Computed values

Task: estimate the r2SCAN result for the (11-1) surface of Rb2CdZn2GeTe6 (space group C2/c).
Answer: surface energy 0.24 J/m²

Q: What does r²SCAN+rVV10 give for the (101̄) facet of Rb₂SnTe₄ (rubidium tin telluride) (space group P2₁/m, #11)?
A: The surface energy is 0.22 J/m².

Q: What does PBEsol give for the (100) facet of Cs-Ag compound Cs₂Ag₃ (space group Immm, #71)?
A: The surface energy is 0.24 J/m².

Q: What does r2SCAN give for the (100) facet of Ba6 H1 N1 Sn2 (space group Fm3̄m, #225)?
A: The surface energy is 0.61 J/m².

Q: What does r2SCAN give for the (012) facet of Al1 N1 O1 Zn1 (space group Pmc2₁, #26) (remark: may be polar)?
A: The surface energy is 1.91 J/m².

Q: What does r2SCAN give for the (013̄) facet of Ge2 H4 Rb5 (space group P1̄, #2) (remark: perhaps lowered by a distortion)?
A: The surface energy is 0.12 J/m².

Q: What does r2SCAN give for the (101̄1) facet of CaBiF₆ (calcium bismuth fluoride) (space group R3̄, #148)?
A: The surface energy is 0.13 J/m².

Task: estimate the r²SCAN+rVV10 result for the (010) facet of Cs2 Ge2 Te5 (space group C2/c, #15).
Answer: surface energy 0.18 J/m²

Task: estimate the r2SCAN result for the (101̄1) facet of CaNd₃Sc₄Te₈ (calcium neodymium scandium telluride) (space group P3̄m1, #164).
Answer: surface energy 0.71 J/m²

Task: estimate the r2SCAN result for the (100) facet of rutile MgF₂ (space group P4₂/mnm, #136).
Answer: surface energy 0.88 J/m²

Task: estimate the r2SCAN result for the (210) facet of Ni₂CrWO₈ (nickel chromium tungsten oxide) (space group Pmmn, #59).
Answer: surface energy 0.58 J/m²

Task: estimate the r2SCAN result for the (213) facet of Ga1 Mg2 N4 Sb1 (space group I4̄, #82) (remark: may be polar).
Answer: surface energy 2.02 J/m²